DFT results

Crystal & Space group & Theory & Electron effective mass along [010] [mₑ] & Electron m* (∥ a) [mₑ] & Electron effective mass perpendicular to the ab plane [mₑ] \\
\hline
sodium beryllium indium fluoride (NaBeInF$_4$) & P2$_1$/m, No. 11 & r²SCAN+rVV10 & 0.59 & 1.1 & 27 \\